## Cl1 Cs2 I3 Sr1 [Immm, no. 71]
PET-MAD-S 1.6 (machine-learned potential) results
remark: without LO-TO splitting
highest zone-center phonon frequency: 244 cm⁻¹

## Co1 Si2 V2 [Immm, no. 71]
GGA-PBEsol results
remark: without LO-TO splitting
highest zone-center phonon frequency: 554 cm⁻¹

## Cd1 Pt1 Sn1 [F-43m, no. 216]
GGA-PBEsol results
remark: without LO-TO splitting
highest zone-center phonon frequency: 143 cm⁻¹

## B2 AuMg [Pm-3m, no. 221], +2.25% equibiaxial strain in (001), other strain components zero
SOGGA results
remark: without LO-TO splitting
highest zone-center phonon frequency: 195 cm⁻¹

## Cu2 La1 Ni3 [P6/mmm, no. 191]
r²SCAN results
remark: without LO-TO splitting
highest zone-center phonon frequency: 291 cm⁻¹

## B4 N1 P2 Sb1 [P-4m2, no. 115]
HSE results
remark: without LO-TO splitting
highest zone-center phonon frequency: 869 cm⁻¹

## Cu4 Hf1 Hg1 [F-43m, no. 216]
WC results
remark: without LO-TO splitting
highest zone-center phonon frequency: 362 cm⁻¹

## Zr3Pd4Sb4 [I-42m]
HSE results
remark: without LO-TO splitting
highest zone-center phonon frequency: 223 cm⁻¹

## Co3 Cs2 K1 Se6 [C2/m, no. 12], +1.2% (100) biaxial strain
MACE-MPA-0 (machine-learned potential) results
remark: without LO-TO splitting
highest zone-center phonon frequency: 237 cm⁻¹

## Ge1 Si3 Sn2 [I-4m2, no. 119], +1% (001) biaxial strain
GGA-PBEsol results
remark: without LO-TO splitting
highest zone-center phonon frequency: 357 cm⁻¹

## As2 Ge2 Te5 [P-3m1, no. 164]
r2SCAN+rVV10 results
remark: without LO-TO splitting
highest zone-center phonon frequency: 194 cm⁻¹

## Co2 Mn1 Sb1 [Fm-3m, no. 225], lattice parameters set to Co2MnGa values
GGA-PBEsol results
remark: without LO-TO splitting
highest zone-center phonon frequency: 318 cm⁻¹

## ordered In0.5Ga0.5As0.75Sb0.25 [P3m1, no. 156], +1% (0001) biaxial strain
PET-OMat-S (machine-learned potential) results
remark: without LO-TO splitting
highest zone-center phonon frequency: 232 cm⁻¹

## ZnZr3N4 [I4/mmm]
GGA-PBEsol results
remark: without LO-TO splitting
highest zone-center phonon frequency: 542 cm⁻¹

## Ge3 Pb1 Si3 Sn1 [Pm, no. 6], +1.6% (001) biaxial strain
LDA results
remark: without LO-TO splitting
highest zone-center phonon frequency: 358 cm⁻¹

## As2 Be1 Cs2 K2 [R-3m, no. 166]
GGA-PBEsol results
remark: without LO-TO splitting
highest zone-center phonon frequency: 775 cm⁻¹

## ordered MgS0.5Se0.5 [P-4m2, no. 115], +0.5% (100) biaxial strain
r²SCAN results
remark: without LO-TO splitting
highest zone-center phonon frequency: 333 cm⁻¹

## Hf3 Ni1 [P4/mmm, no. 123]
HSE results
remark: without LO-TO splitting
highest zone-center phonon frequency: 144 cm⁻¹

## La1 Mn1 Si1 [P4/nmm, no. 129], lattice parameters set to LaMnGe values
HSE results
remark: doubtful; without LO-TO splitting
highest zone-center phonon frequency: 242 cm⁻¹

## KAuBr2 [P63/mmc], on the lattice of KAuCl2
HSE results
remark: without LO-TO splitting
highest zone-center phonon frequency: 272 cm⁻¹

## YTi2Rh3 [P4/mmm]
r²SCAN results
remark: without LO-TO splitting
highest zone-center phonon frequency: 289 cm⁻¹

## Si2 Zr1 [Cmcm, no. 63], -2% (001) biaxial strain
PET-OMat-S (machine-learned potential) results
remark: without LO-TO splitting
highest zone-center phonon frequency: 426 cm⁻¹

## Au5Ag [P4/mmm]
r²SCAN results
remark: without LO-TO splitting
highest zone-center phonon frequency: 149 cm⁻¹

## Ba3 O8 Sb2 [R-3m, no. 166], +2.4% equibiaxial strain in (0001), other strain components zero
PET-OMat-S (machine-learned potential) results
remark: without LO-TO splitting
highest zone-center phonon frequency: 739 cm⁻¹